Q: What does DFT (PBEsol) give for Ba2TiMnO6 [P4/mmm] (at the lattice parameters of Sr2TiMnO6)?
A: The largest local spin magnetic moment μ_spin is 2.552 Bohr magnetons.